Calculated properties

formula & space group & functional & bulk modulus K [GPa] \\
\hline
Mn3Au5 & P4/mmm & r2SCAN & 129 \\
LaRh5Ge2 & Immm & r2SCAN & 171 \\
Sc3IrIn3Sn2 & P-62m & r2SCAN & 82 \\
Cu3Si & C2/m & r2SCAN & 161 \\
Ba2Mo2N5 & C2/m & r2SCAN & 95 \\
Sr2PtAs2 & C2/m & r2SCAN+rVV10 & 61 \\
Nb2MnGa3 & R-3m & r2SCAN & 155 \\
CuVS2 & P6_3/mmc & r2SCAN & 77 \\
ScZrCSe & P6_3mc & r2SCAN & 141 \\
Pr2(C2O4)3·6H2O & P-1 & r2SCAN+rVV10 & 33 \\
Mg9Si5 & P63/m & r2SCAN & 62 \\
K4PdP2S8 & P-1 & r2SCAN+rVV10 & 20 \\